Computed values

compound, system, method, remark, interatomic distance from the attacked P center to the leaving-group O [Å], P(attacked)–N(molecule) distance [Å], distance between the N of the molecule and the transferred H [Å], leaving O–transferred H separation [Å]
Si32P4O74 model of phosphosilicate glass with one phosphorus atom per eight silicon atoms, "reaction P-O + NH3 → P-NH2 + H-O of one molecule with one P-O bond, at one 1.58 Å bond picked for a low transition state, with the attacked P bonded to 4 O, and the leaving O to 2 P at an angle of 132° to the bond, in the product", r²SCAN+rVV10, the glass is a bond-switching model, 3.00, 1.61, 3.05, 0.98